uncovered (0001) face of ruthenium, surface Ru atom (bonded to 9 Ru, and to C and O of the adsorbate; 0.1 Å above the adsorbate-free surface's top heavy atom) beside intact adsorbed MeCHO, coverage 0.99 per nm²
functional: RPBE ΔSCF on r²SCAN+rVV10 geometries
remark: at best metastable, as a reacted form is lower
Ru 3d5/2 BE (vs. E$_F$, one-point calibration to experiment): 279.80 eV
Ru 3d5/2 chemical shift referenced to the substrate's own Ru 3d5/2 line: -0.20 eV